Simulation summary

- LiH3O2 (space group C2/m), neutral Vac_O center (4-fold site), 48-atom cell, from the pure elements: TM (remark: doubtful: it includes the strain energy of another functional's geometry) defect formation energy 3.68 eV
- Mg4SnSiO8 (space group P3m1), neutral O vacancy (site 4 of 4), 42-atom cell, from the pure elements: HSE06 (remark: doubtful: it includes the strain energy of another functional's geometry) defect formation energy 3.34 eV
- CdZn5S2Se4 (space group P3m1), neutral S vacancy (next to 3 Cd and 1 Zn), 36-atom cell, from the pure elements: HSE06 defect formation energy 2.69 eV
- InGa4NAs4 (space group Cm), neutral In_Ga center (site 1 of 4), 30-atom cell, from the pure elements: PBEsol defect formation energy 0.55 eV